Simulation summary

| compound | space group | case | theory | remark | result |
|---|---|---|---|---|---|
| AcFeO3 | R-3c | - | r2SCAN+U | - | magnetic moment per atom 0.0 Bohr magnetons per atom |
| monoclinic Li₂Mn₃B₂O₇ | Cc, #9 | double counting: following, kelvin: 600 | PBEsol+DMFT at 600 K, paramagnetic | - | paramagnetic bandgap E_g calculated with DMFT 4.7 eV; largest dynamically screened local magnetic moment along a single axis in the paramagnetic phase (DMFT) 4.8 μB; largest equal-time local moment ⟨m_z²⟩^(1/2) from dynamical mean-field theory (DMFT) 4.84 μB |
| β-cadmium uranate | - | - | DFT (PBE) | - | formation energy -2.4 eV atom⁻¹ |
| cubic CsFeTiO₄ | F-43m, #216 | - | DFT (r2SCAN) | - | volume 21 Å³ per atom |
| tetragonal Tl₂BeSe₄ | I-42m, #121 | - | r2SCAN+rVV10 | - | volume 26 Å³ per atom |
| rhombohedral PbMnF₆ | R-3, #148 | - | r2SCAN+U | - | formation energy -2.5 eV atom⁻¹ |
| FeNb2O6 | P1 | - | r2SCAN+U | - | mass per unit volume 5.48 g/cm^3 |
| monoclinic KNi₃P₂ | C2/m, #12 | - | DFT (r2SCAN) | - | magnetic moment per atom 0.0 Bohr magnetons per atom |
| rhombohedral LiMo₂S₄F | R-3m, #166 | - | hybrid DFT (HSE06) | - | theoretical bandgap 1.5 eV |
| tetragonal La₂HgO₂S₂ | P4₂/nmc, #137 | - | hybrid DFT (HSE06) | - | magnetic moment per atom 0.0 Bohr magnetons per atom |
| rhombohedral Rb₃Cr₄O₁₂ | R3, #146 | - | r2SCAN+rVV10 | - | mass per unit volume 3.62 g/cm^3; energy relative to competing phases 67 meV per atom; cohesive energy per atom 4.78 eV atom⁻¹ |
| monoclinic Mn₂MoCl₇ | C2, #5 | - | r2SCAN+rVV10 | - | theoretical bandgap 1.9 eV |
| monoclinic NiZrTa₂O₈ | P2, #3 | - | DFT (PBE) | - | mass per unit volume 7.49 g/cm^3; energy relative to competing phases 42 meV per atom; cohesive energy per atom 6.96 eV atom⁻¹ |
| orthorhombic Ce₂RhPt₄Si₃ | Ibam, #72 | - | DFT (r2SCAN) | - | theoretical bandgap 0.0 eV |
| NaMgN | P4/nmm | - | r2SCANh | - | magnetic moment per atom 0.0 Bohr magnetons per atom |
| cubic Cs₂CdFe(CN)₆ | Fm-3m, #225 | - | hybrid DFT (HSE06) | - | theoretical minimum direct energy gap 5.97 eV |
| orthorhombic MnFe₃B | Cmcm, #63 | double counting: fixed, kelvin: 600 | PBEsol+DMFT at 600 K with a fixed double counting | - | spectral weight on magnetic ions normalised to the total at the poorer edge of the DMFT energy gap, assigned 0 if there is no gap or a broad band sets it 0.0 % |
| CrRuCl6 | P-31m | - | r2SCAN+U | the magnetic order is undecided | maximum local magnetic moment 2.73 μB; saturation magnetisation μ_0M_s 0.00 T; energy of the lowest non-ferromagnetic order relative to the ferromagnetic state 0.0 meV per magnetic atom |
| Zr2Pt | I4/mcm | - | DFT (r2SCAN) | - | mass per unit volume 10.29 g/cm^3; energy relative to competing phases -3 meV per atom; cohesive energy per atom 6.51 eV atom⁻¹; electronic density of states at the Fermi level N(E_F) 0.99 per eV per atom |
| rhombohedral cesium chlorochromate | R3m, #160 | - | DFT (PBE) | - | magnetic moment per atom 0.0 Bohr magnetons per atom |
| Ru2TiSb | I4/mmm | - | DFT (r2SCAN) | - | formation energy -0.5 eV atom⁻¹ |
| orthorhombic LaCrO₄F | Pnma, #62 | - | BEEF-vdW | - | mass per unit volume 3.80 g/cm^3 |
| orthorhombic Bi₂CuO₂Br₃ | Imm2, #44 | - | r2SCANh | - | volume 22 Å³ per atom |
| tetragonal Ni₂CrO₅ | I4₁/amd, #141 | - | r2SCAN+U+rVV10 | - | mass per unit volume 4.52 g/cm^3; energy relative to competing phases 82 meV per atom |